CoTeI (space group C2/m) was studied in r2SCAN+rVV10, where its direction-averaged hole mass m_h (harmonic mean) equals 1.122 m_0.
Within HSE06, SnSi5N8 (space group Pm) is found to have a direction-averaged hole mass m_h (harmonic mean) of 1.136 m_0 and a mixing energy relative to Si3N4 and Sn3N4 in the P63/m structure of 98.73 meV atom⁻¹.
Ga2TeS5 (space group P1) was studied in PBEsol (remark: doubtful: two programs disagree under PBEsol), where its direction-averaged hole mass m_h (harmonic mean) equals 1.413 m_0, its polycrystalline transverse sound velocity equals 1.637 km/s and its Debye temperature from elastic constants equals 185.4 K.
Within r2SCAN+D3(BJ), an isolated sheet of InSbS (space group Cm) (1L) is found to have a direction-averaged hole mass m_h (harmonic mean) of 0.816 m_0.
Ag2In2S3O (space group Pm) was studied in PBEsol, where its direction-averaged hole mass m_h (harmonic mean) equals 0.803 m_0, its Voigt–Reuss–Hill shear modulus equals 23.21 GPa, its VRH-averaged elastic modulus E equals 60.41 GPa, its highest phonon frequency at q = 0 for the cell used in the calculation equals 479.7 cm-1, its Poisson's ratio (Hill) equals 0.302 and its aggregate compressional wave velocity V_P equals 3.756 km/s.
half-Heusler NbCoGe was studied in LDA, where its direction-averaged hole mass m_h (harmonic mean) equals 0.553 m_0.
HfZrCl4Br4 (space group P2) was studied in LDA (remark: doubtful), where its direction-averaged hole mass m_h (harmonic mean) equals 1.666 m_0.
GaAl4As2Sb3 (space group Cm) was studied in r2SCAN+rVV10, where its direction-averaged hole mass m_h (harmonic mean) equals 0.278 m_0.